Simulation summary

| crystal | space group | system | method | remark | result |
|---|---|---|---|---|---|
| β-Ga2O3 | C2/m | P on O's site, on the O site with 3 Ga neighbours at a mean 1.91 Å, net spin 0 μB at charge +1 and 1 μB at charge 0, in a metastable form at charge +1 | DD-r²SCAN | a lower electronic state was found; one charge is never the lowest (negative U); the host also self-traps holes; such values missed their lab check | vertical emission energy if radiative (hole capture at charge 0) 1.28 eV |
| bare β-Si3N4 (0001) surface | - | C atom (bonded to 3 F and C; one of 2 alike) of intact adsorbed hexafluoroacetylacetone (enol), coverage 0.67 per nm² | r²SCAN ΔSCF on r²SCAN+rVV10 geometries | its lab check passed, but had no case like this; the surface is metastable, as it has a lower form; at best metastable, as a reacted form is lower | core-level C 1s binding energy (from the vacuum level of the adsorbate-free surface, calibrated to one measured line) 297.60 eV |